MS-B86bl gives Ba3Al2SnO9 [P-3m1] an average DOS within approximately ±0.4 eV of the Fermi level of 0.748 states/eV per atom.

optB88-vdW predicts that C substituting for N (next to 3 Mo and 3 V) in TiVMo2N4 [P-6m2] (1 in 16) has an average DOS within approximately ±0.4 eV of the Fermi level of 0.415 states/eV per atom.

DD-r²SCANH+SOC predicts that the point defect Pb_Ba (11-fold site) in Ba₂PN₃ [P-1] (1 out of 12) has a calculated largest spacing between adjacent energy levels near the Fermi level of 3.536 eV and a calculated E_LUMO − E_HOMO of 3.536 eV.

DFT-r2SCAN gives IrRh₃(110) surface [Pmmm] (8.8 Å thick film) an average nearest-neighbor distance ⟨d_NN⟩ of 2.652 Å, a film thickness t from the outermost nuclear positions of 6.551 Å and a minimum interatomic distance of 2.636 Å.

r²SCAN+SOC gives TaVSi [P4/nmm] an average DOS within approximately ±0.2 eV of the Fermi level of 0.509 states/eV per atom.

DFT-r2SCAN predicts that the point defect Pd_Al⁰ (13-fold site) in LaRuPd₂Al₄ [R-3m] (cell size N_atoms = 32) has a mean radial shift ⟨Δr⟩ of the defect's first neighbours (negative if inward) of 0.008 Å and a maximum host-atom displacement of 0.144 Å.

DD-RSH-CAM gives K3Ag3SbAs [R3m] a calculated E_g of 2.10 eV.

DFT-PBEsol gives the point defect V_Ti⁰ in ordered Hf₀.₅Ti₀.₅NiCuGa [P-4m2] (32-atom simulation cell, with respect to the elemental phases) a defect formation enthalpy ΔH_f of 0.40 eV.

DFT-PBEsol predicts that Mg₂CdSe₃(010) surface [Cc] (6.3 Å thick film) has a surface energy per unit area of 0.46 J/m².

As measured, Si0.5Ge0.5 (alloy, amorphous) has an optical gap of 1.45 eV (film, hydrogenated a-Si,Ge:H, about 50 at.% Ge, glow discharge, Tauc plot). DFT-PBEsol gives the point defect Sb_Si in ordered Si₀.₅Ge₀.₅ [P4₁22] (1 out of 32) a calculated largest spacing between adjacent energy levels near the Fermi level of 0.311 eV and a calculated E_LUMO − E_HOMO of 0.000 eV.

r²SCAN+D4 predicts that Ba₃LaO₄(100) surface [I4/mmm] (10.7 Å thick film) has a vacuum work function of 2.58 eV.

DFT-r2SCAN predicts that La₄AlSn₃ [Pmm2] has a lattice parameter along the a axis of 4.416 Å, a cell parameter along the b axis of 4.817 Å and a lattice parameter c of 11.95 Å.

DFT (LDA) gives ZrPt6Ag [P4/mmm] a formation enthalpy of -0.56 eV/atom.

Experiment gives undoped Ag2CO3 (monoclinic, P21/m) a band gap of 2.5 eV. LMBJ predicts that the point defect As_C in disilver carbonate (Ag₂CO₃) [P2₁/m] (As doping level: 25%) has a calculated largest spacing between adjacent energy levels near the Fermi level of 1.197 eV and a calculated E_LUMO − E_HOMO of 0.000 eV.

rSCAN gives Au₂In₂SnBi [R3m] an average DOS within approximately ±0.4 eV of the Fermi level of 0.373 states/eV per atom.

DFT-r2SCAN predicts that Zr₄ZnGaC₂(11-20) surface [P-6m2] (6.6 Å thick film) has an average DOS within approximately ±0.2 eV of the Fermi level of 0.682 states/eV per atom.

DFT-HSE06 predicts that MgAgCu₂(100) surface [I4/mmm] (9.6 Å thick film) has an average DOS within approximately ±0.2 eV of the Fermi level of 0.355 states/eV per atom.

PET-OMat-S (machine-learned potential) predicts that the point defect V_S⁰ (site 6 of 9) in a sheet of ordered W₀.₄Mo₀.₆S₁.₈Se₀.₂ (30-atom simulation cell, with respect to the elemental phases) has a defect formation enthalpy ΔH_f of 3.04 eV.

HSE12 predicts that Nb₅In [P4/mmm] has an average DOS within approximately ±0.4 eV of the Fermi level of 0.614 states/eV per atom.

DFT-HSE06 predicts that the (110) surface of V5Cr4Ni [P4/mmm] (6.1 Å film) has a vacuum work function of 4.90 eV.

DFT-HSE06 predicts that the (110) surface of ZnSiSb2 [I-42d] (6.4 Å film) has an electron affinity χ of 4.82 eV.

DFT-r2SCAN predicts that the point defect Al_Pb (site 1 of 4) in ordered PbSe₀.₃₇₅Te₀.₆₂₅ [P-4m2] (1 out of 16) has a lattice parameter along the a axis of 6.379 Å, a lattice parameter c of 12.75 Å, an average distance from the dopant site to its 6 nearest neighbors of 2.902 Å and a ΔV_atom/V_atom of -1.565 %.

In the lab, Cu3Sn (orthorhombic Cu3Ti type, Pmmn) shows a formation enthalpy of -32.8 kJ/mol. DFT-PBEsol gives Cu₃Sn [P6₃/mmc] a formation enthalpy of -0.03 eV/atom.

BEEF-vdW predicts that SrAu₂P [I-4m2] has a c13 of 34.06 GPa, a c33 of 103.3 GPa, a c44 of 0.81 GPa and a ν_VRH of 0.413.